First-principles data

clean Si(001)-2×1, band of the Si-C stretch of CH3 bonded to Si (mixed with the wag of SiH2 bonded to C and Ge; one mode per cell) at the reacting site after the step SiH3CH3(g) → SiH2CH3* + H* (at neighbouring atoms of two dimers in one row (bare Si and bare Ge)), 2.4 nm² cell
functional: r²SCAN+rVV10
remark: the product may have lower forms
portion of the band attributable to the stated motion: 78 %